compound; case; method; remark; C_Q(⁶⁷Zn) [MHz]
a-InGaZnO₄ at a low density of 4.75 g/cm³; "Zn atom (bonded to 3 O; to 4 O without the defect; 2.24 Å from the defect) at an O vacancy (charge 0; the missing O was bonded to 1 In, 1 Ga and 1 Zn; nearest metals Ga at 1.5 Å, In at 1.9 Å, Zn at 2.2 Å, Ga at 3.3 Å and Ga at 3.4 Å)"; HSE06 on r2SCAN geometries; "such values missed their lab check; a learned potential made the glass"; 51.1